First-principles data

Compound & Space group & System & Theory & Remark & Result \\
\hline
Pd$_{2}$Ge$_{0.238}$As$_{0.762}$ & #189 & randomly substituted solid solution & r2SCAN & - & V/N 15.5 Å^3/atom \\
InGa$_{2}$Sb$_{3}$ & #9 & neutral In vacancy, In-rich limit & r2SCAN+rVV10 & - & unrelaxed formation energy E$_{f}$ 3.08 eV \\
Rb$_{2}$SnCl$_{6}$(331) & #225 & terminated by 2 Cl (out of RbCl$_{3}$) over RbCl (out of RbCl$_{3}$) and Sn & r2SCAN+rVV10 & - & out-of-plane displacement of outer chlorine atoms (positive away from the slab centre) -0.04 Å \\
Sc$_{4}$PdAgZn$_{2}$(0001) & #166 & terminated by half a plane of Ag over Sc & r2SCAN & - & out-of-plane displacement of outer silver atoms (positive away from the slab centre) -0.37 Å \\
titanite-type CaGe$_{2}$O$_{5}$(110) & #15 & terminated by O over CaGeO & r2SCAN & - & surface formation energy 1.08 J m⁻² \\
GeSi7 & P-43m & (100) surface, ending in GeSi over 2 Si, from the bulk band edges & r2SCAN & - & electron affinity 4.42 eV \\
La$_{3}$Ge$_{3}$Cl$_{2}$(001) & #12 & terminated by Ge over Cl & r2SCAN+rVV10 & - & surface formation energy 0.72 J m⁻² \\
rubidium hexafluorouranate(IV) & Cmcm, #63 & (0 1 0) slab, terminated by 2 F over 2 Rb, from the bulk band edges & r2SCAN+U & - & electron affinity 2.63 eV \\
rock-salt SrS & #225 & substitutional Cl on the S site, optimal growth conditions for forming the defect & r2SCAN+rVV10 with HSE06 band edges & - & defect formation energy E^f for a mid-gap Fermi level -1.45 eV \\
Ba$_{3}$Bi$_{2}$(PO$_{4}$)$_{4}$ & #15 & substitutional Cl on the O site, 8f lattice site located at 0.07, 0.09, 0.05 & r2SCAN with HSE06 band edges & - & E(0/+1) - E$_{VBM}$ 3.87 eV; E$_{CBM}$ - E(0/+1) 1.66 eV \\
Ca$_{4}$ZrN$_{4}$(01$\bar{1}$) & #2 & terminated by Ca over N and Ca & r2SCAN & - & lowest empty surface level below the bottom of the conduction band 0.53 eV; average surface stress (f$_{xx}$ + f$_{yy}$)/2 (positive in tension) 0.7 N/m \\
GaP$_{0.378}$Sb$_{0.622}$ & #216 & randomly substituted solid solution & HSE06 & - & theoretical band gap 1.14 eV \\
monoclinic NiCo$_{2}$Se$_{4}$(001) & - & terminated by half a plane of Se over half a plane of Ni, half a plane of Se and Co & r2SCAN & - & magnetization integrated within the sphere around each topmost Ni atom 0.21 Bohr magnetons \\
ScTi$_{4}$N$_{5}$(011) & #71 & terminated by half a plane of N over Ti, N, Ti, N and Sc & r2SCAN & - & work function φ 3.55 eV \\
CdIn4P4Se & R3m & self-trapped hole & r2SCAN+rVV10 & no self-trapped carrier was found & energy gain upon self-trapping 0.00 eV \\
BiSnBS$_{4}$ & #4 & S vacancy, Wyckoff site 2a, x = 0.1, y = 0.48, z = 0.92 & DD-RSH-CAM & further charges may be stable & E(+1/+2) - E$_{VBM}$ 0.89 eV; E$_{CBM}$ - E(+1/+2) 1.34 eV; E(0/+1) - E$_{VBM}$ 0.92 eV; E$_{CBM}$ - E(0/+1) 1.31 eV \\
Mg(NO$_{3}$)$_{2}$(111) & #205 & terminated by 3 O over N$_{3}$O$_{3}$, from the bulk band edges & HSE06 & - & electron affinity 3.52 eV \\
Ba5Se4S & Immm & interstitial Ba, in the growth that favours it most & r2SCAN+rVV10 with HSE06 band edges & further charges may be stable & defect formation energy E^f for a mid-gap Fermi level 1.14 eV \\
Sc$_{5}$Ge$_{2.25}$Ga$_{0.75}$ & #193 & randomly substituted solid solution & r2SCAN & - & V/N 20.3 Å^3/atom \\
HfZrO4 & Pc & Sc on Hf's site next to W on Hf's site, an ordered alloy & HSE06 & some electrons of Sc_Hf–W_Hf(-4) may be the host's own; some electrons of W_Hf(-3) may be the host's own & pair binding energy ($\mathrm{Sc_{Hf}}$′ + $\mathrm{W_{Hf}}$′′′ ⇌ ($\mathrm{Sc_{Hf}}$–$\mathrm{W_{Hf}}$)′′′′, > 0 is attractive) -0.29 eV \\
Sr$_{2}$FeO$_{4}$(001) & #139 & terminated by O over Sr & r2SCAN & - & out-of-plane displacement of outer oxygen atoms (positive away from the slab centre) -0.02 Å \\
PtF$_{4}$ & #43 & F vacancy, Wyckoff position 16b at (0.12, 0.09, 0.78), most favourable chemical potential limit for the defect & r2SCAN with HSE06 band edges & further charges may be stable & defect formation energy of the 0 charge state for E$_{F}$ at the valence band edge 0.52 eV; defect formation energy of the -1 charge state for E$_{F}$ at the valence band edge 3.33 eV \\
Sr$_{2}$GaNbO$_{6}$ & #87 & substitutional Li on the Sr site & r2SCAN with HSE06 band edges & further charges may be stable & number of unpaired electrons per defect of charge +1 0.00; number of unpaired electrons per defect of charge 0 1; number of unpaired electrons per defect of charge -1 0.00 \\
rock-salt SrTe & - & Sr vacancy, optimal growth conditions for forming the defect & r2SCAN+rVV10 with HSE06 band edges & - & defect formation energy of the -1 charge state for E$_{F}$ at the valence band edge 2.87 eV; defect formation energy of the -2 charge state for E$_{F}$ at the valence band edge 3.66 eV \\
monoclinic HfO$_{2}$ & - & Ba–Lu defect pair ($\mathrm{Ba_{Hf}}$–$\mathrm{Lu_{Hf}}$) & PBE0 & - & pair binding energy ($\mathrm{Ba_{Hf}}$′′ + $\mathrm{Lu_{Hf}}$′ ⇌ ($\mathrm{Ba_{Hf}}$–$\mathrm{Lu_{Hf}}$)′′′, > 0 is attractive) -0.32 eV \\
alpha-V2O5 & Pmmn & F on O's site, site 4e at 0.25 0.1 0.49 & DD-RSH-CAM & - & 300 K emission peak width (FWHM) for capture of a CBM electron by the +1 charge state 0.82 eV \\
AgHg$_{2}$AlS$_{4}$ & #121 & substitutional Ni on the Al site & r2SCAN with HSE06 band edges & further charges may be stable & no-phonon line energy for hole trapping by the defect in charge state -1 1.01 eV; reorganization energy for hole capture by the q = -1 defect 0.25 eV; mean phonon energy of the q → q + 1 hole-capture transition with q = -1 25 meV; lower bound on the Huang–Rhys factor S for hole capture in charge state -1 10.0; classical barrier height E$_{b}$ for nonradiative h⁺ capture at q = -1 0.59 eV; emission peak energy for radiative hole capture in charge state -1 0.76 eV \\
cubic Zn$_{2}$Ti$_{3}$O$_{8}$ & - & substitutional F on the O site, at (0.11, 0.14, 0.39) on a 24e lattice site & r2SCAN with HSE06 band edges & further charges may be stable & number of unpaired electrons per defect of charge +1 0.00; number of unpaired electrons per defect of charge 0 1 \\
SnGeO$_{3}$(110) & #14 & terminated by Sn over 2 O & r2SCAN+rVV10 & - & surface formation energy 0.33 J m⁻² \\
EuZnGe(10$\bar{1}$0) & #194 & terminated by half a plane of Eu over ZnGe & r2SCAN & - & magnetization integrated within the sphere around each topmost Eu atom 6.84 Bohr magnetons \\
CsN$_{3}$O$_{4}$(110) & #29 & terminated by Cs over O and Cs & r2SCAN & - & out-of-plane displacement of outer cesium atoms (positive away from the slab centre) -0.29 Å \\
sulvanite Cu$_{3}$NbS$_{4}$(110) & #215 & terminated by half a plane of Cu$_{2}$S$_{2}$ over CuNbS$_{2}$, from the bulk band edges & HSE06 & - & electron affinity 2.93 eV \\